DFT results

Crystal & Case & Method & Remark & Result \\
\hline
W at the coincidence boundary between Ru (0001) and TiN (001) & most stable site, one solute atom per 1.01 nm², matched at 16:11 surface cells, rotated by 4.3°, TiN strained by 3.1% and -0.2% & r2SCAN meta-GGA & an idealized interface, with no sites tried inside the TiN & r$_{min}$(W–Ru) measured from the solute 2.65 Å; net Bader charge of the W solute 0.92 e; Hirshfeld-partitioned magnetic moment of solute W 0.00 μB; Voronoi cell volume of the W solute 14.0 Å3 \\
W at the (10-13)[1-210] symmetric tilt grain boundary in hcp Ru & most stable site, one solute atom per 0.67 nm² & r2SCAN meta-GGA & - & r$_{min}$(W–Ru) measured from the solute 2.72 Å; net Bader charge of the W solute 0.89 e; Voronoi cell volume of the W solute 14.8 Å3 \\